Q: What does vdW-DF-C09 give for the (010) ClF2GeRb surface [P21/m] (d_slab = 18.0 Å)?
A: The theoretical min. direct gap is 3.602 eV.

Task: estimate the SCAN+rVV10 result for the point defect Zr_Hf in Hf2Pt9Zn [P4/mmm] (1/8 substitution) (remark: doubtful: it includes the strain energy of another functional's geometry).
Answer: energy of substitution 0.2 eV

Q: What does DFT-PBEsol give for Ba2Bi3LiO12Sr2 [Fmmm]?
A: The formation energy from the elements is -1.9 eV atom⁻¹.

Q: What does MACE-MPA-0 (machine-learned potential) give for the point defect H_i^{×} in C5Ta2WZr2 [C2/m] (pure-element reservoirs, 30-atom supercell)?
A: The defect formation energy is 1.1 eV.

Task: estimate the DFT-PBEsol result for Au substituting for Cd in CdSe [Fm-3m] (1 in 16).
Answer: density of states N(E) averaged over approximately E_F ± 0.4 eV 0.140 states/eV per atom

Task: estimate the evGW0@r²SCAN result for the point defect C_O in gamma-GeMg2O4 (1/32 substitution).
Answer: theoretical largest E_g near the Fermi energy 4.845 eV and theoretical energy separation between the highest filled and lowest empty states 4.845 eV
Measurements on GeMg2O4 (spinel, Fd-3m) find an optical gap of 5.1 eV (film, spectroscopic ellipsometry).

Q: What does hybrid DFT (HSE06) give for the point defect Ba_Cs in Au3CsK2Sb2 [R-3m] (1/4 substitution)?
A: The theoretical largest E_g near the Fermi energy is 1.005 eV and the theoretical energy separation between the highest filled and lowest empty states is 0.000 eV.

Task: estimate the hybrid DFT (HSE06) result for Si substituting for Sn in ScZr3Sn2 [P-4m2] (1 in 8).
Answer: density of states N(E) averaged over approximately E_F ± 0.4 eV 0.634 states/eV per atom